DFT results

1. trigonal Ga$_{7}$AlN$_{8}$ (P3m1), -1% biaxial strain in the (0001) plane: PBEsol theoretical energy gap 2.09 eV
2. Zr4WC5 (R-3m), +1.5% uniaxial strain along [0001]: PBEsol theoretical energy gap 0.00 eV
3. orthorhombic W$_{3}$MoSe$_{8}$ (Pmm2), -1.5% uniaxial strain along [010]: HSE06@PBE theoretical energy gap 1.15 eV
4. TiNiCuCd (P4mm): LDA theoretical energy gap 0.00 eV
5. orthorhombic ZrTi$_{3}$O$_{8}$ (Cmmm): PBE0 theoretical energy gap 4.33 eV
6. rhombohedral KRbCd$_{2}$O$_{3}$ (R$\bar{3}$m): PBE theoretical energy gap 0.00 eV
7. defect chalcopyrite ZnIn$_{2}$Se$_{4}$, +2% biaxial strain in the (001) plane, other dimensions held: PBEsol theoretical energy gap 0.92 eV [experiment: unstrained ZnIn2Se4 (thiogallate, I-4): band gap 1.74 eV (300 K, indirect, optical)]
8. rhombohedral LaSb$_{5}$O$_{12}$ (R$\bar{3}$m), +1% biaxial strain in the (0001) plane: LDA theoretical energy gap 2.92 eV